{"compound": "bare Mo(110) surface", "system": "Cl atom (bonded to 3 Mo of the surface) of reacted HfCp2Cl2 (split into C10H9ClHf (on Mo), H (on Mo) and Cl (on Mo)), areal coverage of 0.89 per square nanometer", "method": "RPBE ΔSCF on r²SCAN+rVV10 geometries", "remark": "not checked against measurements; other products may be lower", "core-level Cl 2p3/2 binding-energy shift (relative to Cl bonded to Hf in gaseous HfCp2Cl2, after adding the adsorbate-free surface's work function) [eV]": -0.31}
{"compound": "amorphous Ga-Zn oxide (Ga:Zn = 1:2)", "system": "Zn atom (bonded to 5 O; 2.64 Å from the defect) at interstitial H (charge +1; as a hydroxyl; nearest metals Ga at 2.4 Å, Zn at 2.5 Å, Zn at 2.6 Å, Ga at 2.8 Å and Zn at 3.1 Å)", "method": "LAK on r²SCAN geometries", "remark": "such values missed their lab check; a learned potential made the glass", "⁶⁷Zn quadrupolar coupling constant C_Q [MHz]": 35.7}
{"compound": "MgO", "space_group": "Fm-3m", "system": "interstitial Al, charge +3", "method": "HSE06 hybrid DFT", "Al–O interatomic distance (4 closest O neighbours) [angstrom]": 1.72, "Al–O bond-stretching force constant (4 nearest O neighbours) [eV/Å²]": 19.7, "Al–Mg interatomic distance (4 closest Mg neighbours) [angstrom]": 2.31, "Al–Mg bond-stretching force constant (4 nearest Mg neighbours) [eV/Å²]": 10.0}
{"compound": "4H-SiC (P63mc) with Ge on 2.78% of the C sites (1.3×10²¹ cm⁻³)", "system": "periodic array of neutral dopants, site beside 4 Si (quasi-cubic), at the undoped r2SCAN lattice, site symmetry 3m, no spin-orbit coupling", "method": "LAK on r²SCAN geometries", "remark": "not checked against measurements; another form is close in energy, and other methods may prefer it; the valence band edge is ill-defined", "computed mean energy of the Ge p level in the gap (above the valence band edge) [eV]": 0.24, "computed bottom of the Ge p level in the gap (above the valence band edge) [eV]": -0.40, "computed top of the Ge p level in the gap (above the valence band edge) [eV]": 0.72, "occupancy of the Ge p level in the band gap [%]": 100, "share on Ge of the Ge p level in the gap [%]": 27}
{"compound": "N on O's site in amorphous InGaZnO4 of low density (5.24 g/cm³)", "system": "at an O site originally bonded to Ga at 1.87 Å, In at 2.11 Å, In at 2.15 Å", "method": "HISS", "remark": "a learned potential made the glass; not checked against measurements, and a related check on crystals missed; a single hole may be bound too weakly; one site in one model", "(+/0) thermodynamic transition level below the conduction band edge [eV]": 1.45, "(0/−) thermodynamic transition level below the conduction band edge [eV]": 1.68, "(+/0) thermodynamic transition level above the valence band edge [eV]": 2.00, "(0/−) thermodynamic transition level above the valence band edge [eV]": 1.76}
{"compound": "ZrN", "space_group": "Fm-3m, #225", "system": "neutral vacant Zr site (Va_Zr), chemical potentials bounded by the elemental phases or spontaneous vacancy formation, competing compounds not considered", "method": "optB86b-vdW on r²SCAN geometries", "remark": "not checked against measurements", "defect formation energy (Zr-rich) [eV]": 2.82, "defect formation energy (N-rich) [eV]": 0.00}
{"compound": "wurtzite Al0.75Sc0.25N doped with 8.33% Lu on the cation sites", "system": "fully relaxed, single Al32Sc12Lu4N48 SQS, single domain", "method": "r2SCAN meta-GGA", "remark": "not checked against measurements", "second-order elastic constant C11 [GPa]": 302, "second-order elastic constant C12 [GPa]": 146, "second-order elastic constant C13 [GPa]": 128, "second-order elastic constant C33 [GPa]": 224, "second-order elastic constant C44 [GPa]": 100}
{"compound": "bare Mo(110) versus amorphous Si3N4 with 4.3 F and 4.3 NH per nm²", "system": "initial uptake of MoCl5 after the inhibitor (dimethylamino)trimethylsilane (100 Pa; a full layer wherever it stays), precursor at 10 Pa", "method": "transition-state theory on rev-vdW-DF2//r²SCAN+rVV10 (no better than guessing on published processes)", "remark": "this method missed its lab check on sticking probabilities; first steps on ideal surfaces, not a film's selectivity; one patch of a glass that a learned potential made; the limits are for a further step that takes 1 s or no time; the slab has a lower form; this approach missed its lab check on selectivity; uptake on Mo(110) may be too high", "lower limit of log10 of the uptake rate on Mo(110) over that on fluorinated Si3N4 (250 °C)": 1.5, "lower limit of log10 of the uptake rate on Mo(110) over that on fluorinated Si3N4 (400 °C)": 2.2, "lower limit of log10 of the uptake rate on Mo(110) over that on fluorinated Si3N4 (550 °C)": 2.5, "upper limit of log10 of the uptake rate on Mo(110) over that on fluorinated Si3N4 (250 °C)": 4.8, "upper limit of log10 of the uptake rate on Mo(110) over that on fluorinated Si3N4 (400 °C)": 4.7, "upper limit of log10 of the uptake rate on Mo(110) over that on fluorinated Si3N4 (550 °C)": 4.6}